First-principles data

DFT-r2SCAN run on Mg3TeS2 (space group Pnma) finished: net moment = 0.0 μB per atom
r²SCAN+U run on NiCaTeO6 (space group P312) finished: net moment = 0.0 μB per atom
r²SCAN+rVV10 run on VBaN2Br (space group C2221) finished: net moment = 0.0 μB per atom
DFT-r2SCAN run on Zn2Hg2Ca (space group I4/mmm) finished: net moment = 0.0 μB per atom
r²SCAN+rVV10 run on Y(OH)2F (space group P-1) finished: net moment = 0.0 μB per atom
DFT-r2SCAN run on SnPtYK (space group F-43m) finished: net moment = 0.0 μB per atom
DFT-r2SCAN run on KAsSeS (space group Cm) finished: net moment = 0.0 μB per atom
r²SCAN+U run on FePtF5 (space group P-1) finished: net moment = 0.0 μB per atom
DFT-r2SCAN run on BeB2O4 (space group Pm) finished: net moment = 0.0 μB per atom
DFT-r2SCAN run on Pd2YLu2 (space group P3m1) finished: net moment = 0.0 μB per atom
PBE0 run on CuMn2Sn2O10H4 (space group P21/c) finished: net moment = 0.0 μB per atom
DFT-HSE06 run on inverse spinel NiFe2O4 (space group Imma) finished: net moment = 0.3 μB per atom [measured: NiFe2O4 (spinel, Fd-3m): saturation moment per atom 0.343 μB]
r²SCAN+U run on FePb3As8O24 (space group P2/m) (remark: the magnetic order is undecided) finished: net moment = 0.1 μB per atom
r²SCANh run on Ag3PS4 (space group Pmn21) finished: net moment = 0.0 μB per atom
DFT-r2SCAN run on VNi2Si2 (space group Immm) finished: net moment = 0.0 μB per atom
DFT-PBE run on Cs2TiMoN4 (space group F-43m) finished: net moment = 0.0 μB per atom
DFT-r2SCAN run on Mn4H9 (space group R-3m) finished: net moment = 0.0 μB per atom
r²SCAN+U+rVV10 run on AgPdMoCl6 (space group C2/m) finished: net moment = 0.0 μB per atom
DFT-r2SCAN run on AuKTe (space group Cmme) finished: net moment = 0.0 μB per atom
DFT-r2SCAN run on RhPtBe2 (space group Fm-3m) finished: net moment = 0.0 μB per atom
r²SCAN+U run on Cr3Fe2LiO8 (space group R3m) finished: net moment = 0.0 μB per atom [measured: Li0.5FeCr1.5O4 (alloy, spinel): saturation moment per atom 0.0786 μB]
DFT-r2SCAN run on Ni4MnLu (space group P63mc) finished: net moment = 1.0 μB per atom
PBE+U run on Fe2MnO4 (space group Imma) finished: net moment = 0.7 μB per atom [measured: Fe2MnO4 (spinel, Fd-3m): saturation moment per atom 0.643 μB]
r²SCAN+rVV10 run on elpasolite-type AlNaRb2F6 finished: net moment = 0.0 μB per atom
r²SCAN+U+rVV10 run on FeMnCl6 (space group P31) finished: net moment = 0.1 μB per atom
DFT-r2SCAN run on LuCu5S4 (space group P21/m) finished: net moment = 0.0 μB per atom
DFT-PBE run on Ga2TaSc2 (space group I41/amd) finished: net moment = 0.0 μB per atom
r²SCAN+rVV10 run on Tl3TaS4 (space group P-43n) finished: net moment = 0.0 μB per atom
DFT-HSE06 run on WLiRbO4 (space group I-4) finished: net moment = 0.0 μB per atom
DFT-r2SCAN run on Mg2HfSe4 (space group Cmmm) finished: net moment = 0.0 μB per atom
r²SCAN+U run on Mo2SrO4 (space group Cmcm) finished: net moment = 0.0 μB per atom
r²SCAN+rVV10 run on Cu2YNaO4 (space group P4/mmm) finished: net moment = 0.0 μB per atom